DFT results

## Mg5Ga2/Si(110)
r²SCAN with HSE06 band edges results
remark: this method failed its lab check
n-type SBH: 0.55 eV
p-type SBH: 0.56 eV

## LaSi2/In2AsP(110)
r²SCAN with HSE06 band edges results
remark: this method failed a lab check: a barrier's change between two contacts on one III–V crystal; this method failed a lab check: a barrier's change between two nitrides or other such compounds on Si or Ge
n-type SBH: -0.30 eV
p-type SBH: 1.05 eV

## Sb(0001) on ZrO2(−111) (baddeleyite structure)
r²SCAN+rVV10 with HSE06 band edges results
n-type SBH: 1.52 eV

## I4/mcm CuAl2(110) on I4/mmm SnF4(001)
r²SCAN+rVV10 with HSE06 band edges results
remark: this method failed a lab check: a barrier's change between two metals on one substrate
n-type SBH: 0.16 eV
p-type SBH: 5.38 eV

## Immm Nb3B4(001) on P-3m1 La2O3(0001)
r²SCAN+rVV10 with HSE06 band edges results
remark: this method failed a lab check: a barrier's change between two metals on one substrate
n-type SBH: 1.34 eV
p-type SBH: 3.93 eV

## P6_3/mmc Re(0001)/Pnma YScO3(110) stack
r²SCAN+rVV10 with HSE06 band edges results
remark: this method failed a lab check: a barrier's change between two metals on one substrate
n-type SBH: 2.84 eV
p-type SBH: 3.46 eV

## BaSi on Si(110), with segregated Al
r²SCAN with HSE06 band edges results
remark: this method failed its lab check
n-type SBH: 0.55 eV
p-type SBH: 0.57 eV